r²SCAN run on NbPtSi (Pnma) finished: B_0 = 231 GPa
GGA-PBE run on Co₃ScB₂ (#191) finished: B_0 = 224 GPa
r²SCAN+rVV10 run on Sr₂C₄O₄N₄ (#1) finished: B_0 = 69 GPa
r²SCAN run on BeFeMnSi (#216), nonmagnetic calculation finished: B_0 = 245 GPa
r²SCAN run on Cr₅Ge₃ (#140) finished: B_0 = 82 GPa
r²SCAN run on Al₂BeGeO₆ (#4) finished: B_0 = 235 GPa
r²SCAN run on Sn₄Au₄La₃ (#71) finished: B_0 = 83 GPa
r²SCAN run on Nb5Al4C8 (R-3m) finished: B_0 = 244 GPa
r²SCAN+rVV10 run on AuAg₂AsS₄ (#31) finished: B_0 = 51 GPa
r²SCAN run on W₂Ba₄K₂O₁₁ (#1) finished: B_0 = 61 GPa
r²SCAN run on Mg2VN3 (Cmc21) finished: B_0 = 136 GPa
GGA-PBE run on T′-La2PdO4 (I4/mmm) finished: B_0 = 125 GPa
r²SCAN+rVV10 run on Ba3(BO3)P (P63/mmc) finished: B_0 = 51 GPa
r²SCAN run on W₂Ta₃C₄ (#166), nonmagnetic calculation finished: B_0 = 338 GPa
r²SCAN run on Ni2MnSi (Pmmn) finished: B_0 = 187 GPa
r²SCAN+rVV10 run on WCuRbS₄ (#82) finished: B_0 = 24 GPa